* free-standing (011) slab of monoclinic (P21/c) ZrO2 with 7 cation layers, bare: r²SCAN+rVV10 (remark: not checked against measurements) mean bond length of O bound to 2 cations (at the face with the lower vacuum level) 1.98 Å, mean Bader charge of O bound to 2 cations (at the face with the lower vacuum level) -1.21 e, mean bond length of O bound to 3 cations (at the face with the lower vacuum level) 2.14 Å, mean Bader charge of O bound to 3 cations (at the face with the lower vacuum level) -1.33 e